r2SCAN meta-GGA run on Ca2In2Ga (space group C2/m) finished: Drude plasma energy ħΩ_p = 3.08 eV, Fermi velocity vF (rms) = 5.90 ×10⁵ m/s, product of resistivity and mean free path = 31.6 ×10⁻¹⁶ Ω m², lowest free-carrier plasma energy = 2.05 eV, Drude plasma energy (maximum over directions) = 4.17 eV, resistivity × MFP along the best axis = 17.2 ×10⁻¹⁶ Ω m²
r2SCAN meta-GGA run on Sc-Co-Sn compound Sc2Co2Sn (space group Cmmm, #65) finished: Drude plasma energy ħΩ_p = 4.43 eV, Fermi velocity vF (rms) = 5.59 ×10⁵ m/s, product of resistivity and mean free path = 15.1 ×10⁻¹⁶ Ω m², lowest free-carrier plasma energy = 2.67 eV, Drude plasma energy (maximum over directions) = 5.20 eV, resistivity × MFP along the best axis = 10.7 ×10⁻¹⁶ Ω m²
r2SCAN meta-GGA run on Hf4SiC2As (space group P-6m2, #187) finished: Drude plasma energy ħΩ_p = 3.54 eV, Fermi velocity vF (rms) = 4.88 ×10⁵ m/s, product of resistivity and mean free path = 20.2 ×10⁻¹⁶ Ω m², lowest free-carrier plasma energy = 2.14 eV, Drude plasma energy (maximum over directions) = 4.06 eV, resistivity × MFP along the best axis = 15.8 ×10⁻¹⁶ Ω m²
r2SCAN meta-GGA run on CaRu2GaC (calcium ruthenium gallium carbide) (space group Cmcm, #63) finished: Drude plasma energy ħΩ_p = 3.18 eV, Fermi velocity vF (rms) = 2.99 ×10⁵ m/s, product of resistivity and mean free path = 16.0 ×10⁻¹⁶ Ω m², lowest free-carrier plasma energy = 2.00 eV, Drude plasma energy (maximum over directions) = 3.97 eV, resistivity × MFP along the best axis = 10.8 ×10⁻¹⁶ Ω m²
r2SCAN meta-GGA run on La-Cu-Ga compound La2Cu3Ga5 (space group P-4m2, #115) finished: Drude plasma energy ħΩ_p = 4.75 eV, Fermi velocity vF (rms) = 6.52 ×10⁵ m/s, product of resistivity and mean free path = 15.0 ×10⁻¹⁶ Ω m², lowest free-carrier plasma energy = 4.69 eV, Drude plasma energy (maximum over directions) = 4.78 eV, resistivity × MFP along the best axis = 14.0 ×10⁻¹⁶ Ω m²
r2SCAN meta-GGA run on Y-Mg-Ga compound Y5Mg4Ga (space group P4/mmm, #123) finished: Drude plasma energy ħΩ_p = 2.67 eV, Fermi velocity vF (rms) = 3.28 ×10⁵ m/s, product of resistivity and mean free path = 25.0 ×10⁻¹⁶ Ω m², lowest free-carrier plasma energy = 2.21 eV, Drude plasma energy (maximum over directions) = 2.88 eV, resistivity × MFP along the best axis = 21.3 ×10⁻¹⁶ Ω m²
r2SCAN meta-GGA run on MgTi3N (magnesium titanium nitride) (space group Pm-3m, #221) finished: Drude plasma energy ħΩ_p = 3.25 eV, Fermi velocity vF (rms) = 3.18 ×10⁵ m/s, product of resistivity and mean free path = 14.9 ×10⁻¹⁶ Ω m²
r2SCAN meta-GGA run on Sc-Ni-Rh-Ga compound ScNiRhGa (space group F-43m, #216) finished: Drude plasma energy ħΩ_p = 4.92 eV, Fermi velocity vF (rms) = 4.53 ×10⁵ m/s, product of resistivity and mean free path = 10.3 ×10⁻¹⁶ Ω m², spin polarization P of the electric current = 43 %
r2SCAN meta-GGA run on Y-Cu-Al compound Y6CuAl2 (space group P42/mnm, #136) finished: Drude plasma energy ħΩ_p = 1.92 eV, Fermi velocity vF (rms) = 1.98 ×10⁵ m/s, product of resistivity and mean free path = 29.4 ×10⁻¹⁶ Ω m², lowest free-carrier plasma energy = 1.38 eV, Drude plasma energy (maximum over directions) = 2.14 eV, resistivity × MFP along the best axis = 24.8 ×10⁻¹⁶ Ω m²
r2SCAN meta-GGA run on Ni7Rh2Cu (space group P-1) finished: Drude plasma energy ħΩ_p = 4.48 eV, Fermi velocity vF (rms) = 3.18 ×10⁵ m/s, product of resistivity and mean free path = 10.5 ×10⁻¹⁶ Ω m², lowest free-carrier plasma energy = 3.85 eV, Drude plasma energy (maximum over directions) = 5.18 eV, resistivity × MFP along the best axis = 8.60 ×10⁻¹⁶ Ω m²
r2SCAN meta-GGA run on Ba-Ag-Ga compound Ba2Ag5Ga5 (space group Amm2, #38) finished: Drude plasma energy ħΩ_p = 2.95 eV, Fermi velocity vF (rms) = 4.67 ×10⁵ m/s, product of resistivity and mean free path = 28.6 ×10⁻¹⁶ Ω m², lowest free-carrier plasma energy = 2.67 eV, Drude plasma energy (maximum over directions) = 3.26 eV, resistivity × MFP along the best axis = 25.8 ×10⁻¹⁶ Ω m²
r2SCAN meta-GGA run on SrPdZn2Si (strontium palladium zinc silicide) (space group Imm2, #44) finished: Drude plasma energy ħΩ_p = 4.97 eV, Fermi velocity vF (rms) = 6.52 ×10⁵ m/s, product of resistivity and mean free path = 14.6 ×10⁻¹⁶ Ω m², lowest free-carrier plasma energy = 4.40 eV, Drude plasma energy (maximum over directions) = 5.34 eV, resistivity × MFP along the best axis = 12.9 ×10⁻¹⁶ Ω m²
r2SCAN meta-GGA run on Pt-Cu-Au compound Pt2CuAu (space group C2/m, #12) finished: Drude plasma energy ħΩ_p = 6.57 eV, Fermi velocity vF (rms) = 7.59 ×10⁵ m/s, product of resistivity and mean free path = 8.90 ×10⁻¹⁶ Ω m², lowest free-carrier plasma energy = 5.43 eV, Drude plasma energy (maximum over directions) = 7.47 eV, resistivity × MFP along the best axis = 6.94 ×10⁻¹⁶ Ω m²
r2SCAN meta-GGA run on Th-Ag compound ThAg2 (space group P6/mmm, #191) finished: Drude plasma energy ħΩ_p = 4.03 eV, Fermi velocity vF (rms) = 5.59 ×10⁵ m/s, product of resistivity and mean free path = 17.9 ×10⁻¹⁶ Ω m², lowest free-carrier plasma energy = 3.93 eV, Drude plasma energy (maximum over directions) = 4.23 eV, resistivity × MFP along the best axis = 17.9 ×10⁻¹⁶ Ω m²
r2SCAN meta-GGA run on Ta-V compound TaV5 (space group P63/mmc, #194) finished: Drude plasma energy ħΩ_p = 2.42 eV, Fermi velocity vF (rms) = 1.65 ×10⁵ m/s, product of resistivity and mean free path = 15.4 ×10⁻¹⁶ Ω m², lowest free-carrier plasma energy = 2.27 eV, Drude plasma energy (maximum over directions) = 2.50 eV, resistivity × MFP along the best axis = 14.5 ×10⁻¹⁶ Ω m²
r2SCAN meta-GGA run on SrPt2ZnSi2 (strontium platinum zinc silicide) (space group P-3m1, #164) finished: Drude plasma energy ħΩ_p = 6.03 eV, Fermi velocity vF (rms) = 9.74 ×10⁵ m/s, product of resistivity and mean free path = 13.7 ×10⁻¹⁶ Ω m², lowest free-carrier plasma energy = 1.28 eV, Drude plasma energy (maximum over directions) = 7.33 eV, resistivity × MFP along the best axis = 9.35 ×10⁻¹⁶ Ω m²
r2SCAN meta-GGA run on Ca-Ag-Zn-In compound CaAg4ZnIn2 (space group R-3m, #166) finished: Drude plasma energy ħΩ_p = 6.51 eV, Fermi velocity vF (rms) = 10.0 ×10⁵ m/s, product of resistivity and mean free path = 11.9 ×10⁻¹⁶ Ω m², lowest free-carrier plasma energy = 5.66 eV, Drude plasma energy (maximum over directions) = 6.90 eV, resistivity × MFP along the best axis = 10.7 ×10⁻¹⁶ Ω m²
r2SCAN+rVV10 run on FeTa2S4 (iron tantalum sulfide) (space group P-3m1, #164) finished: Drude plasma energy ħΩ_p = 2.47 eV, Fermi velocity vF (rms) = 3.63 ×10⁵ m/s, product of resistivity and mean free path = 30.3 ×10⁻¹⁶ Ω m², lowest free-carrier plasma energy = 0.28 eV, Drude plasma energy (maximum over directions) = 3.02 eV, resistivity × MFP along the best axis = 20.3 ×10⁻¹⁶ Ω m²
r2SCAN meta-GGA run on La-Ir-In compound La11Ir4In9 (space group Cmmm, #65) finished: Drude plasma energy ħΩ_p = 2.53 eV, Fermi velocity vF (rms) = 3.21 ×10⁵ m/s, product of resistivity and mean free path = 26.9 ×10⁻¹⁶ Ω m², lowest free-carrier plasma energy = 1.73 eV, Drude plasma energy (maximum over directions) = 3.45 eV, resistivity × MFP along the best axis = 15.5 ×10⁻¹⁶ Ω m²
r2SCAN meta-GGA run on Ca-Pt-Cd compound CaPtCd2 (space group Pnma, #62) finished: Drude plasma energy ħΩ_p = 3.88 eV, Fermi velocity vF (rms) = 5.26 ×10⁵ m/s, product of resistivity and mean free path = 18.4 ×10⁻¹⁶ Ω m², lowest free-carrier plasma energy = 3.57 eV, Drude plasma energy (maximum over directions) = 4.39 eV, resistivity × MFP along the best axis = 15.0 ×10⁻¹⁶ Ω m²
r2SCAN meta-GGA run on Sc-Mg-Pd-Zn compound Sc2MgPd4Zn (space group R-3m, #166) finished: Drude plasma energy ħΩ_p = 6.22 eV, Fermi velocity vF (rms) = 6.54 ×10⁵ m/s, product of resistivity and mean free path = 8.75 ×10⁻¹⁶ Ω m², lowest free-carrier plasma energy = 6.22 eV, Drude plasma energy (maximum over directions) = 6.24 eV, resistivity × MFP along the best axis = 8.72 ×10⁻¹⁶ Ω m²
r2SCAN+rVV10 run on rock-salt LuTe finished: Drude plasma energy ħΩ_p = 6.22 eV, Fermi velocity vF (rms) = 8.61 ×10⁵ m/s, product of resistivity and mean free path = 11.4 ×10⁻¹⁶ Ω m²
r2SCAN meta-GGA run on Pd-Cu-Zn compound Pd2CuZn9 (space group P-1, #2) finished: Drude plasma energy ħΩ_p = 7.39 eV, Fermi velocity vF (rms) = 10.6 ×10⁵ m/s, product of resistivity and mean free path = 10.0 ×10⁻¹⁶ Ω m², lowest free-carrier plasma energy = 6.73 eV, Drude plasma energy (maximum over directions) = 7.92 eV, resistivity × MFP along the best axis = 9.18 ×10⁻¹⁶ Ω m²
r2SCAN meta-GGA run on La2NiIr3As4 (lanthanum nickel iridium arsenide) (space group P-4m2, #115) finished: Drude plasma energy ħΩ_p = 3.38 eV, Fermi velocity vF (rms) = 4.21 ×10⁵ m/s, product of resistivity and mean free path = 20.2 ×10⁻¹⁶ Ω m², lowest free-carrier plasma energy = 1.94 eV, Drude plasma energy (maximum over directions) = 3.90 eV, resistivity × MFP along the best axis = 15.2 ×10⁻¹⁶ Ω m²